Simulation summary

RPBE gives W diffusion along the Σ5 (210)[001] symmetric tilt grain boundary in bcc Mo (remark: the same calculation in r2SCAN missed its lab check; may depend on the cell's width) a relative energy of the substitutional W–vacancy pair on Mo sites, referenced to the most stable W state there of 0.53 eV.